First-principles data

formula & symmetry & system & functional & result \\
\hline
C1 Sc1 Si1 Y2 & No. 63 & - & r2SCAN meta-GGA & maximum local moment m$_{max}$ 0.17 Bohr magnetons; saturation magnetization 0.00 T; Fermi-level spin polarization magnitude 0.00 %; energy of the lowest non-ferromagnetic order relative to the ferromagnetic state -16 meV per magnetic atom \\
Os1 Rh3 W2 & No. 31 & - & r2SCAN meta-GGA & modulus of elasticity in shear 162 GPa; Young's modulus of elasticity 416 GPa \\
Bi2 S4 Si1 & No. 68 & neutral bismuth vacancy (V$_\text{Bi}$) & r2SCAN+rVV10 & total magnetic moment change ΔM upon vacancy formation 0.00 Bohr magnetons \\
Cl4 S1 Sc4 Se3 & No. 11 & - & r2SCAN+D4 & modulus of elasticity in shear 19 GPa; Young's modulus of elasticity 47 GPa \\
Al5 Re3 Sm4 & No. 20 & - & r2SCAN meta-GGA & cell volume per atom 20.0 Å³/atom \\
Al1 Li1 O2 & No. 227 & - & DD-RSH-CAM & calculated band gap E$_{g}$ 10.46 eV \\
Ba5 Hf1 In3 O18 Ta3 & No. 12 & - & r2SCANh & magnetic moment 0.00 μ_B/atom \\
Ga2 Ni3 Si3 & No. 166 & - & r2SCAN meta-GGA & cell volume per atom 13.0 Å³/atom \\
Br4 Cl5 Mg1 & No. 1 & - & r2SCAN+rVV10 & D$_{calc}$ 3.27 g/cm³; energy above the convex hull of competing phases 50 meV per atom; atomisation energy per atom 2.11 eV/atom \\
Bi7 Se11 & No. 156 & - & r2SCAN+rVV10 & D$_{calc}$ 7.42 g/cm³; energy above the convex hull of competing phases 39 meV per atom; atomisation energy per atom 3.03 eV/atom; D(E$_{F}$) 0.23 per eV per atom \\
Ga4 N5 Rh1 & No. 115 & - & r2SCAN meta-GGA & D$_{calc}$ 6.50 g/cm³; energy above the convex hull of competing phases 154 meV per atom; atomisation energy per atom 4.46 eV/atom; D(E$_{F}$) 0.10 per eV per atom \\
Be2 Cu3 Ga3 Te8 & No. 81 & - & r2SCAN+rVV10 & B$_{0}$ 59 GPa \\
As1 Mg1 N1 Th1 & No. 129 & - & r2SCAN meta-GGA & formation energy from the elements -1.49 eV/atom \\
Ca1 Si2 Te6 Y1 & No. 2 & - & r2SCAN+rVV10 & D$_{calc}$ 5.18 g/cm³; energy above the convex hull of competing phases 79 meV per atom; atomisation energy per atom 3.91 eV/atom; D(E$_{F}$) 0.43 per eV per atom \\
F1 Mn2 O12 Pb3 V3 & No. 176 & - & r2SCAN meta-GGA & cell volume per atom 13.9 Å³/atom \\
Cl1 In1 O1 & No. 59 & - & r2SCAN+rVV10 & magnetic moment 0.00 μ_B/atom \\